Calculated properties

Compound	Functional	Remark	Result
P4₂/mnm iridium oxide (110)/I4/mmm Sr₃Ti₂O₇(001) interface	r2SCAN+rVV10	this method failed a lab check: work of separation	interfacial work of separation 1.48 J/m2
P6/mmm tantalum diboride (101̄1)/P2₁3 cobalt monosilicide (110) interface	r2SCAN+rVV10	-	interfacial work of separation 2.59 J/m2; smallest cross-interface atomic separation 1.98 Å; contact potential -0.57 eV
Pm3̄m strontium titanate (100)/Fm3̄m yttrium nitride (100) interface	r2SCAN+rVV10	-	interfacial work of separation 1.32 J/m2; smallest cross-interface atomic separation 2.00 Å; interface dipole potential 1.49 eV
I4̄2d copper gallium sulfide (101)/C2/m indium germanate (010) interface	r2SCAN+rVV10	-	interfacial work of separation 0.84 J/m2; smallest cross-interface atomic separation 1.94 Å; interface dipole potential 0.04 eV
Pt(001) on SiC(110) (zinc blende structure)	r2SCAN+rVV10	this method failed its lab check	interfacial work of separation 4.00 J/m2; W_adh (upper limit 2 × metal surface energy) 4.00 J/m2; contact angle (CA) 53 deg
P6₃mc KSnAs(101̄0)/Pm3̄m cesium lead chloride (100) interface	r2SCAN+rVV10	-	interfacial work of separation 0.41 J/m2; smallest cross-interface atomic separation 2.67 Å; interface dipole potential -0.87 eV
Sc(0001) on NbB(111) (CrB structure)	r2SCAN+rVV10	-	interfacial work of separation 3.87 J/m2; W_adh (upper limit 2 × metal surface energy) 3.00 J/m2; contact angle (CA) 0 deg; vertical distance across the interface 1.89 Å
Pnma Co2Si(001) on Pmn21 Te2SO7(110)	r2SCAN+rVV10	this method failed a lab check: work of separation	interfacial work of separation 1.25 J/m2